First-principles data

| Crystal | System | Functional | Remark | Gas-phase electronic part of the Gibbs energy barrier at 25 °C [kJ/mol] | Continuum solvation part of the Gibbs energy barrier at 25 °C [kJ/mol] | Zero-point part of the Gibbs energy barrier at 25 °C [kJ/mol] | Thermal enthalpy part of the Gibbs energy barrier at 25 °C [kJ/mol] | Entropic (-TΔS) part of the Gibbs energy barrier at 25 °C [kJ/mol] |
|---|---|---|---|---|---|---|---|---|
| the aqueous cleavage of the Si-N bond of Si(NH2)F2-NHSiH3 (a cluster model of silicon nitride) by H3PO4 | 3 further explicit waters, etchant at 1 mol/L, associative path | ωB97M-V/SMD//B3LYP-D4 | this method missed its lab check; probably overstates the barrier, as another protonated group would leave first; ωB97M-V's Si-N barriers are far below those from measured etch rates | 89.4 | -33.4 | -10.1 | 3.5 | -9.2 |
| aqueous cleavage of the Hf-O bond of Hf(OH)3-OAl(OH)2(H2O) (a cluster model of doped or mixed HfO2) by H2O2 (keeping its O-O bond) | 3 further explicit waters, etchant at 1 mol/L, a path on which the metal first binds the new group | ωB97M-V/SMD//B3LYP-D4 | this method missed its lab check; the metal has fewer neighbors than in many solids, so may react far more easily than its film; the metal may hold too few waters; ωB97M-V's barriers on metals are below measured ones; forms with a further bridge, which can be much lower, were left out | 74.0 | -13.3 | -7.8 | -0.3 | -2.2 |
| Si–O bond cleavage by HF in the low-k organosilicate cluster model Si(CH$_{3}$)(OH)$_{2}$-OSi(OH)$_{3}$ in aqueous solution | 3 further explicit waters, etchant at 1 mol/L, associative path | ωB97M-V/SMD//B3LYP-D4 | this method missed its lab check | -7.4 | 9.9 | 14.3 | -5.0 | 63.4 |
| the aqueous cleavage of the Si-N bond of Si(NH2)3-NHCH3 (a cluster model of SiCN) by F⁻ | 3 further explicit waters, etchant at 1 mol/L, associative path | ωB97M-V/SMD//B3LYP-D4 | this method missed its lab check; ωB97M-V's Si-N barriers are far below those from measured etch rates | -34.9 | 29.8 | 16.3 | -6.9 | 69.3 |
| aqueous cleavage of the Hf-O bond of HfF3-OSi(OH)3 (a cluster model of a silicate of Hf) by water | 3 further explicit waters, in pure water, hydrolysis | ωB97M-V/SMD//B3LYP-D4 | this method missed its lab check; rough, as its top isn't a saddle; the metal has fewer neighbors than in many solids, so may react far more easily than its film; the metal may hold too few waters; ωB97M-V's barriers on metals are below measured ones; forms with a further bridge, which can be much lower, were left out | 74.7 | 2.8 | -7.3 | -0.4 | -0.6 |
| breaking of the Ga-N bond in a cluster model of GaN, Ga(OH)$_{2}$(H$_{2}$O)-NHGa(OH)$_{2}$(H$_{2}$O), on reaction with H$_{3}$PO$_{4}$ in the aqueous phase | 3 further explicit waters, etchant at 1 mol/L, a path on which the metal first binds the new group | ωB97M-V/SMD//B3LYP-D4 | this method missed its lab check; the metal has fewer neighbors than in many solids, so may react far more easily than its film; the metal may hold too few waters; ωB97M-V's barriers on metals are below measured ones; forms with a further bridge, which can be much lower, were left out | 77.1 | 4.3 | -10.3 | 0.5 | -2.1 |
| Si–O bond cleavage in Si(OH)$_{2}$F-OSiH$_{3}$ (a cluster model of SiO$_{2}$) by HF together with H$_{3}$O⁺ in aqueous solution | 3 further explicit waters, etchant at 1 mol/L, its parts already together, associative path | ωB97M-V/SMD//B3LYP-D4 | this method missed its lab check | 15.8 | -35.4 | 16.1 | -1.9 | 58.5 |
| aqueous oxidation of the Si-H bond of Si(OSiH3)2(SiH3)-H (a cluster model of silicon's native oxide) by HO2⁻ | 3 further explicit waters, etchant at 1 mol/L, multistep oxidation | ωB97M-V/SMD//B3LYP-D4 | this method missed its lab check | 72.5 | -7.0 | -9.1 | 0.3 | 0.4 |